| Compound | System | Functional | Remark | Result |
|---|---|---|---|---|
| an As vacancy with added O near the interface of Al2O3 on cation-terminated In0.5Ga0.5As(001) | 2.0 Å into the In0.5Ga0.5As from interface 1, the upper cation-terminated (001) face of In0.5Ga0.5As against Al2O3 | r²SCAN | one site in one model; one charge is only metastable; includes a wider rearrangement of the stack; the same calculation in HSE06 missed its lab check | (+1/0) charge transition level above the VBM of In0.5Ga0.5As 0.81 eV; (+1/-1) charge transition level above the VBM of In0.5Ga0.5As 0.59 eV; (0/-1) charge transition level above the VBM of In0.5Ga0.5As 0.38 eV |
| Ga-vacancy defect near the interface of a pseudomorphically strained In0.5Ga0.5As epilayer on InP(001) | 8.1 Å into the In0.5Ga0.5As from interface 1, at a site bonded to 4 As | TASK | one site in one model; a metastable level in HSE06; the defect moves or rebonds away from this site; a broken-symmetry spin state; the same calculation in HSE06 missed its lab check | (0/-1) charge transition level above the VBM of In0.5Ga0.5As 0.22 eV |